{"formula": "ZrNiCu", "sg": "I4mm", "xc": "r²SCAN", "ε1 at 633 nm": 18, "imaginary relative permittivity (2nk) at 633 nm": 23}
{"formula": "YNi4ZnSn2", "sg": "R-3m", "xc": "r²SCAN", "E_f [eV atom⁻¹]": -0.31}
{"formula": "RbMnVI6", "sg": "C2", "xc": "r²SCAN+U+rVV10", "nearest-neighbour V–I distance [Å]": 2.76, "nearest-neighbour Mn–I distance [Å]": 2.88, "nearest-neighbour Rb–I distance [Å]": 3.57}
{"formula": "Sr3Mg2Sn4", "sg": "C2/m", "xc": "r²SCAN", "stiffness coefficient c44 [GPa]": 23.8, "stiffness coefficient c55 [GPa]": 23.0, "stiffness coefficient c66 [GPa]": 39.1, "stiffness coefficient c15 [GPa]": 5.3, "stiffness coefficient c25 [GPa]": -2.4, "stiffness coefficient c35 [GPa]": -0.2}